formula  space group  system  method  remark  result
TaW4Mo5  P4/mmm, no. 123  -  DFT (LDA)  doubtful  density of states within about 0.2 eV of the Fermi level 0.594 states/eV per atom
PtAgCu2  R-3m, no. 166  -  BEEF-vdW  -  density of states within about 0.2 eV of the Fermi level 0.340 states/eV per atom
Ta2MoGa  P4/mmm  -  DFT-r2SCAN  -  density of states within about 0.2 eV of the Fermi level 0.558 states/eV per atom; mean Fermi velocity 3.905 10⁵ m/s
(110) Mg3Au2In surface  P4/mmm, no. 123  9.4 Å film  DFT-HSE06  -  density of states within about 0.2 eV of the Fermi level 0.313 states/eV per atom